Calculated properties

compound; symmetry; system; functional; remark; result; expt.
tetragonal PbGeO4; I4_1md, tetragonal; -; PBEsol; -; E_form -1.22 eV/atom; -
orthorhombic AlBiO3; Amm2, orthorhombic; -; PBEsol; -; V/N 11.1 Å3/atom; -
tetragonal InTiY2N; P4/mmm, tetragonal; -; SevenNet-0 (machine-learned potential); -; V/N 20.1 Å3/atom; -
trigonal Ga4B2As3Sb3; P3m1, trigonal; -; LDA; without LO-TO splitting; highest optical phonon frequency at Γ 638 cm^-1; -
tetragonal Sc2Rb2F4BrCl3; I4mm, tetragonal; -; r2SCAN+D3(BJ); -; V/N 23.5 Å3/atom; -
trigonal indium(I) selenide; P-3m1, trigonal; under biaxial strain of -1.5% in the (11-20) plane; HSE06; -; V/N 27.5 Å3/atom; -
ilmenite-type NiMnO3; -; (0001) biaxial strain, ε∥ = -3%, ε⊥ = 0; PBEsol; -; "maximum spin magnetic moment on a single atom 2.119 μ_B; E_strain 28.69 meV per atom; mean biaxial stress (tension positive) -18.14 GPa"; unstrained NiMnO3 (R-3): ordered moment = 2.2 μB (for Mn, neutron diffraction)
monoclinic VRbBr6; C2/m, monoclinic; -; r2SCAN; -; E_form -1.19 eV/atom; -
tetragonal barium cuprate; P4/mmm, tetragonal; -; PBEsol; -; "electronic DOS in a window of about ±0.2 eV centered on the Fermi energy 0.209 states/eV per atom; Fermi-surface average of vF 5.989 10⁵ m/s"; -
Pb3SnSe4; C2/m; -; LAK; -; computed band-gap energy 0.84 eV; -
orthorhombic TaHfNbC3; Imm2, orthorhombic; in the VHfTaC3 lattice; HSE06; -; computed band-gap energy 0.00 eV; -
rhombohedral ordered Sr0.5Ca0.5O; R-3m, rhombohedral; -; PET-OMAD-S (machine-learned potential); -; "c44 68.61 GPa; isotropic Poisson ratio (VRH) 0.239; polycrystalline longitudinal sound velocity 6.530 km s⁻¹; polycrystalline transverse sound velocity 3.826 km s⁻¹; elastic Debye temperature θD 510.6 K"; -
monoclinic OsMgO4; P2/c, monoclinic; -; MACE-MPA-0 (machine-learned potential); -; V/N 11.2 Å3/atom; -
tetragonal thallium lead iodide; I4/mcm, tetragonal; -; r2SCAN; -; lowest optical-branch frequency at the BZ center (negative for an imaginary mode) -31.40 cm^-1; -
monoclinic Mn2Y2CSi2; C2/m, monoclinic; 1.5 GPa; PBEsol; -; V/N 15.1 Å3/atom; -
hexagonal TlNaSe2; P-6m2, hexagonal; -; WC; -; lowest optical-branch frequency at the BZ center (negative for an imaginary mode) 66.75 cm^-1; -